- Bi2 I2 S1 Se1 (Pmc2₁, no. 26): AM05 (remark: doubtful: it relaxed to a cell whose proportions differ from the given one's by over 8%) V/N 35.2 Å^3/atom